Simulation summary

InP (F-43m) with Y on 1.56% of the In sites (3.1×10²⁰ cm⁻³) (periodic array of neutral dopants, at the undoped r2SCAN+rVV10 lattice, site symmetry -43m) was studied in r2SCAN meta-GGA (remark: not checked against measurements), where its average distance from Y to its nearest neighbors equals 2.673 Å, its distance of Y from the ideal lattice position equals 0.00 Å and its average distance from the original host atom to its nearest neighbors before substitution equals 2.549 Å.